| Crystal | Symmetry | Case | Theory | Result |
|---|---|---|---|---|
| W2S3Se | P3m1 | - | PBE+D3(BJ) | lowest ω_opt(Γ) (< 0 if imaginary) 28.55 1/cm; average high-frequency dielectric constant 12.08; polarization-averaged long-wavelength refractive index 3.475 |
| MoWO6 | P4mm | -1.6% biaxial strain in the (001) plane | GGA-PBE | lowest ω_opt(Γ) (< 0 if imaginary) -383.2 1/cm |
| GaBPSb | R3m | - | PET-OMAD-S (machine-learned potential) | lowest ω_opt(Γ) (< 0 if imaginary) 82.02 1/cm |
| CuAu-ordered Ga2AsSb | P-4m2 | biaxial ε_∥ = -1.2%, (001) plane | r²SCAN | lowest ω_opt(Γ) (< 0 if imaginary) 66.17 1/cm |
| rock-salt TiC | Fm-3m | ε_[001] = -1%, uniaxial | MEAM (force field) | lowest ω_opt(Γ) (< 0 if imaginary) 682.6 1/cm |
| PtCuNi | F-43m | - | r²SCAN | lowest ω_opt(Γ) (< 0 if imaginary) 133.6 1/cm |
| Ag5NiSn2 | Pmm2 | - | PET-OMat-S (machine-learned potential) | lowest ω_opt(Γ) (< 0 if imaginary) 12.81 1/cm |
| PbSiO4 | I-4m2 | in the unit cell of GeSiO4 | GGA-PBEsol | lowest ω_opt(Γ) (< 0 if imaginary) -154.2 1/cm; average high-frequency dielectric constant 3.912 |